{"formula": "GaEt3 adsorbed on fluorinated bixbyite In2O3(111), with 3.4 bridging F per nm²", "case": "coverage 0.56 per nm², intact", "xc": "r2SCAN+rVV10", "remark": "at best metastable, as a reacted form is lower in r2SCAN+rVV10", "deformation energy of the surface [eV]": 0.23, "deformation energy of the adsorbate [eV]": 0.78, "interaction energy of the deformed adsorbate and surface [eV]": -2.44, "nonlocal dispersion term of the adsorption energy [eV]": -0.63}